{"compound": "CoSCl", "space_group": "Pmmn", "method": "r²SCAN+rVV10 shifted to the HSE06 gap", "threshold energy for direct absorption of 10 per micrometer [eV]": 1.31, "ideal solar cell efficiency for a 0.5 μm thick absorber with direct absorption only [%]": 29.0}
{"compound": "barium yttrium tantalate (Ba2YTaO6)", "space_group": "Fm-3m", "method": "r²SCAN shifted to the HSE06 gap", "threshold energy for direct absorption of 10 per micrometer [eV]": 5.55, "optical absorption coefficient for vertical transitions at a wavelength of 589 nm [per μm]": 0.00, "ideal solar cell efficiency for a 0.5 μm thick absorber with direct absorption only [%]": 0.0}
{"compound": "K2NaGdF6", "space_group": "Fm-3m", "method": "r²SCAN shifted to the HSE06 gap", "threshold energy for direct absorption of 10 per micrometer [eV]": 9.51, "optical absorption coefficient for vertical transitions at a wavelength of 589 nm [per μm]": 0.00, "ideal solar cell efficiency for a 0.5 μm thick absorber with direct absorption only [%]": 0.0}
{"compound": "TlIn2WF8", "space_group": "C2/m", "method": "r²SCAN+U shifted to the HSE06 gap", "threshold energy for direct absorption of 10 per micrometer [eV]": 1.01, "ideal solar cell efficiency for a 0.5 μm thick absorber with direct absorption only [%]": 19.2}